Calculated properties

We ran r2SCAN+U on LaFeTeO₆ (P3̄1c) and found that its me* (DOS) is 10 m_0, its Nc at 300 K is 8.2e+20 cm⁻³, its energy of the next same-spin conduction band above the lowest conduction band is 0.00 eV, its effective hole mass is 6.9 m_0, its effective hole mass for density of states calculations is 10 m_0 and its effective density of states for holes at T = 300 K is 8e+20 cm⁻³.

We ran r2SCAN+rVV10 on K₂TlIrBr₆ (R3̄) and found that its me* (DOS) is 3.3 m_0, its Nc at 300 K is 1.5e+20 cm⁻³, its energy separation to the next conduction band is 0.00 eV, its effective hole mass is 2.6 m_0, its effective hole mass for density of states calculations is 6.0 m_0 and its effective density of states for holes at T = 300 K is 3.7e+20 cm⁻³.